Simulation summary

ordered In<sub>0.75</sub>Al<sub>0.25</sub>N (Amm2) / PBEsol (remark: without LO-TO splitting) / maximum zone-center phonon frequency (no LO-TO splitting): 626 1/cm
ordered W<sub>0.75</sub>Mo<sub>0.25</sub>C (Pmm2) / PET-OMat-S (machine-learned potential) (remark: without LO-TO splitting) / maximum zone-center phonon frequency (no LO-TO splitting): 753 1/cm
Nb2AuC (R-3m), +1% biaxial strain in the (10-10) plane / PBEsol (remark: without LO-TO splitting) / maximum zone-center phonon frequency (no LO-TO splitting): 669 1/cm
Au1 K1 O2 (Cmcm), biaxial ε<sub>∥</sub> = +1.5%, (001) plane / r2SCAN (remark: without LO-TO splitting) / maximum zone-center phonon frequency (no LO-TO splitting): 604 1/cm
F5 Fr1 Pb2 (I4/mmm) / PBEsol (remark: without LO-TO splitting) / maximum zone-center phonon frequency (no LO-TO splitting): 296 1/cm
Ge1 Ni1 Pt1 Si1 (Pmm2), at a pressure of 5 GPa / r2SCAN (remark: without LO-TO splitting) / maximum zone-center phonon frequency (no LO-TO splitting): 410 1/cm
Mo1 Ni3 (I4/mmm), at the lattice parameters of MoPt<sub>3</sub> / r2SCAN (remark: without LO-TO splitting) / maximum zone-center phonon frequency (no LO-TO splitting): 133 1/cm
NbRh (Pm-3m) / PBEsol (remark: without LO-TO splitting) / maximum zone-center phonon frequency (no LO-TO splitting): 68 1/cm
Bi1 Ca1 I6 K1 (P312), biaxial ε<sub>∥</sub> = -0.8%, (0001) plane / PBEsol (remark: without LO-TO splitting) / maximum zone-center phonon frequency (no LO-TO splitting): 186 1/cm
As7 P5 Ru3 (P1), under uniaxial strain of +3% in the [010] direction, other dimensions fixed / PBEsol (remark: without LO-TO splitting) / maximum zone-center phonon frequency (no LO-TO splitting): 408 1/cm
Pb2BiInS5 (Cmc21) / HSE06 (remark: without LO-TO splitting) / maximum zone-center phonon frequency (no LO-TO splitting): 349 1/cm
Li2ZnSnSTe3 (Cm) / PBEsol (remark: without LO-TO splitting) / maximum zone-center phonon frequency (no LO-TO splitting): 396 1/cm
Cu1 I2 Li4 N1 (Immm) / r2SCAN (remark: without LO-TO splitting) / maximum zone-center phonon frequency (no LO-TO splitting): 611 1/cm
P2O5 (Fdd2) / r2SCAN (remark: without LO-TO splitting) / maximum zone-center phonon frequency (no LO-TO splitting): 1363 1/cm
Al1 N3 Sc2 (I4/mmm) / HSE06 (remark: without LO-TO splitting) / maximum zone-center phonon frequency (no LO-TO splitting): 749 1/cm
TiPt2Al (Fm-3m), on the lattice of TiCu2Al / PBEsol (remark: without LO-TO splitting) / maximum zone-center phonon frequency (no LO-TO splitting): 345 1/cm
ordered CuInS<sub>0.5</sub>Te<sub>1.5</sub> (C2) / r2SCAN (remark: without LO-TO splitting) / maximum zone-center phonon frequency (no LO-TO splitting): 276 1/cm
Ag1 Pt1 Zr6 (Pm-3) / PBEsol (remark: without LO-TO splitting) / maximum zone-center phonon frequency (no LO-TO splitting): 234 1/cm
SrAgBi (I41md), at 2 GPa / PBEsol (remark: without LO-TO splitting) / maximum zone-center phonon frequency (no LO-TO splitting): 168 1/cm
GdAgO (P4/nmm) / HISS (remark: without LO-TO splitting) / maximum zone-center phonon frequency (no LO-TO splitting): 526 1/cm
ordered Hg<sub>0.125</sub>Zn<sub>0.875</sub>Te (P3m1) / PBEsol (remark: without LO-TO splitting) / maximum zone-center phonon frequency (no LO-TO splitting): 200 1/cm
Br2 Hf1 I4 In2 (C2/m) / HSE06 (remark: without LO-TO splitting) / maximum zone-center phonon frequency (no LO-TO splitting): 202 1/cm
In1 Sr4 Zn1 (P4/mmm), uniaxial [001] strain of -1.2% / SevenNet-0 (machine-learned potential) (remark: without LO-TO splitting) / maximum zone-center phonon frequency (no LO-TO splitting): 95 1/cm
Ge1 In2 O6 Zn1 (P-3m1) / MACE-MPA-0+D3(BJ) (machine-learned potential) (remark: without LO-TO splitting) / maximum zone-center phonon frequency (no LO-TO splitting): 593 1/cm